Computed values

Zr6GaC4 (space group Cmcm) | r²SCAN | 11 component of the elastic stiffness tensor in Voigt notation: 349 GPa | 12 component of the elastic stiffness tensor in Voigt notation: 106 GPa | 13 component of the elastic stiffness tensor in Voigt notation: 89.4 GPa | 22 component of the elastic stiffness tensor in Voigt notation: 326 GPa | 23 component of the elastic stiffness tensor in Voigt notation: 105 GPa | 33 component of the elastic stiffness tensor in Voigt notation: 303 GPa
YCoIn2 intermetallic (space group Cmcm, No. 63) | r²SCAN | 44 component of the elastic stiffness tensor in Voigt notation: 50.6 GPa | 55 component of the elastic stiffness tensor in Voigt notation: 82.5 GPa | 66 component of the elastic stiffness tensor in Voigt notation: 36.0 GPa
scandium nickel phosphide (Sc3Ni4P4) (space group Immm, No. 71) | r²SCAN | 44 component of the elastic stiffness tensor in Voigt notation: 105 GPa | 55 component of the elastic stiffness tensor in Voigt notation: 97.6 GPa | 66 component of the elastic stiffness tensor in Voigt notation: 113 GPa
barium silver copper fluoride (BaAg2CuF6) (space group P21/c, No. 14) | r²SCAN | 44 component of the elastic stiffness tensor in Voigt notation: 7.1 GPa | 55 component of the elastic stiffness tensor in Voigt notation: 11.2 GPa | 66 component of the elastic stiffness tensor in Voigt notation: 23.2 GPa | 15 component of the elastic stiffness tensor in Voigt notation: -5.9 GPa | 25 component of the elastic stiffness tensor in Voigt notation: 8.2 GPa | 35 component of the elastic stiffness tensor in Voigt notation: -2.6 GPa
KAu(IO3)4 (space group P1, No. 1) | r²SCAN | 24 component of the elastic stiffness tensor in Voigt notation: -0.1 GPa | 25 component of the elastic stiffness tensor in Voigt notation: 3.1 GPa | 26 component of the elastic stiffness tensor in Voigt notation: -1.7 GPa | 34 component of the elastic stiffness tensor in Voigt notation: 2.5 GPa | 35 component of the elastic stiffness tensor in Voigt notation: 1.5 GPa | 36 component of the elastic stiffness tensor in Voigt notation: -3.1 GPa
calcium pyrophosphate (space group P21/c, No. 14) | r²SCAN (remark: elastically unstable) | 11 component of the elastic stiffness tensor in Voigt notation: 120 GPa | 12 component of the elastic stiffness tensor in Voigt notation: 44.8 GPa | 13 component of the elastic stiffness tensor in Voigt notation: 32.1 GPa | 22 component of the elastic stiffness tensor in Voigt notation: 129 GPa | 23 component of the elastic stiffness tensor in Voigt notation: 59.1 GPa | 33 component of the elastic stiffness tensor in Voigt notation: 125 GPa
hafnium zirconium rhodium antimonide (HfZrRh2Sb2) (space group R3m, No. 160) | r²SCAN | 11 component of the elastic stiffness tensor in Voigt notation: 246 GPa | 12 component of the elastic stiffness tensor in Voigt notation: 105 GPa | 13 component of the elastic stiffness tensor in Voigt notation: 103 GPa | 33 component of the elastic stiffness tensor in Voigt notation: 248 GPa | 44 component of the elastic stiffness tensor in Voigt notation: 67.8 GPa | 14 component of the elastic stiffness tensor in Voigt notation: -3.6 GPa
Hg2Br3F (space group C2/m) | r2SCAN+rVV10 | 11 component of the elastic stiffness tensor in Voigt notation: 21.3 GPa | 12 component of the elastic stiffness tensor in Voigt notation: 10.1 GPa | 13 component of the elastic stiffness tensor in Voigt notation: 8.7 GPa | 22 component of the elastic stiffness tensor in Voigt notation: 18.2 GPa | 23 component of the elastic stiffness tensor in Voigt notation: 9.4 GPa | 33 component of the elastic stiffness tensor in Voigt notation: 20.8 GPa
YZnAsS (space group R-3m, No. 166) | r²SCAN | 11 component of the elastic stiffness tensor in Voigt notation: 110 GPa | 12 component of the elastic stiffness tensor in Voigt notation: 55.0 GPa | 13 component of the elastic stiffness tensor in Voigt notation: 57.2 GPa | 33 component of the elastic stiffness tensor in Voigt notation: 77.7 GPa | 44 component of the elastic stiffness tensor in Voigt notation: 31.8 GPa | 14 component of the elastic stiffness tensor in Voigt notation: -8.3 GPa
Ca2HgSn intermetallic (space group Fm-3m, No. 225) | r²SCAN | 11 component of the elastic stiffness tensor in Voigt notation: 83.3 GPa | 12 component of the elastic stiffness tensor in Voigt notation: 18.0 GPa | 44 component of the elastic stiffness tensor in Voigt notation: 30.2 GPa
SrTiTeO6 (space group P312, No. 149) | r²SCAN | 11 component of the elastic stiffness tensor in Voigt notation: 231 GPa | 12 component of the elastic stiffness tensor in Voigt notation: 114 GPa | 13 component of the elastic stiffness tensor in Voigt notation: 54.8 GPa | 33 component of the elastic stiffness tensor in Voigt notation: 111 GPa | 44 component of the elastic stiffness tensor in Voigt notation: 41.5 GPa | 15 component of the elastic stiffness tensor in Voigt notation: -18.4 GPa
TiVSi (space group Pnma) | r²SCAN | 44 component of the elastic stiffness tensor in Voigt notation: 121 GPa | 55 component of the elastic stiffness tensor in Voigt notation: 93.9 GPa | 66 component of the elastic stiffness tensor in Voigt notation: 144 GPa
strontium bismuth manganese sulfide (Sr2BiMnS5) (space group Cmc21, No. 36) | r²SCAN | 44 component of the elastic stiffness tensor in Voigt notation: 11.2 GPa | 55 component of the elastic stiffness tensor in Voigt notation: 32.7 GPa | 66 component of the elastic stiffness tensor in Voigt notation: 24.6 GPa
DyWO4Cl (space group C2/m) | r²SCAN | 11 component of the elastic stiffness tensor in Voigt notation: 156 GPa | 12 component of the elastic stiffness tensor in Voigt notation: 44.0 GPa | 13 component of the elastic stiffness tensor in Voigt notation: 68.9 GPa | 22 component of the elastic stiffness tensor in Voigt notation: 167 GPa | 23 component of the elastic stiffness tensor in Voigt notation: 27.6 GPa | 33 component of the elastic stiffness tensor in Voigt notation: 125 GPa
C12H8N2O5 (space group C2/c, No. 15) | r2SCAN+rVV10 | 46 component of the elastic stiffness tensor in Voigt notation: 1.0 GPa
strontium palladium gallium silicide (Sr2Pd4Ga3Si) (space group P-4m2, No. 115) | r²SCAN | 11 component of the elastic stiffness tensor in Voigt notation: 135 GPa | 12 component of the elastic stiffness tensor in Voigt notation: 54.6 GPa | 13 component of the elastic stiffness tensor in Voigt notation: 80.6 GPa | 33 component of the elastic stiffness tensor in Voigt notation: 113 GPa | 44 component of the elastic stiffness tensor in Voigt notation: 33.9 GPa | 66 component of the elastic stiffness tensor in Voigt notation: 8.2 GPa